| Compound | Symmetry | Method | Result |
|---|---|---|---|
| SrCaPd4Sn2 | P-6m2 | DFT-r2SCAN | interband contribution to ε2 at 3 eV 6.6; interband contribution to ε2 at 5 eV 6.0 |
| La3Ni2P2N3 | I4/mmm | DFT-r2SCAN | interband contribution to ε2 at 0.5 eV 4.2; interband contribution to ε2 at 0.75 eV 7.6; interband contribution to ε2 at 1 eV 9.1; interband contribution to ε2 at 1.25 eV 5.1; interband contribution to ε2 at 1.5 eV 4.8; interband contribution to ε2 at 2 eV 10 |
| Ti2Pd2Zn3 | C2/m | DFT-r2SCAN | interband contribution to ε2 at 3 eV 11; interband contribution to ε2 at 5 eV 12 |
| rhombohedral MgAu6Zn12 | R-3, #148 | DFT-r2SCAN | interband contribution to ε2 at 0.5 eV 66; interband contribution to ε2 at 0.75 eV 55; interband contribution to ε2 at 1 eV 45; interband contribution to ε2 at 1.25 eV 51; interband contribution to ε2 at 1.5 eV 47; interband contribution to ε2 at 2 eV 31 |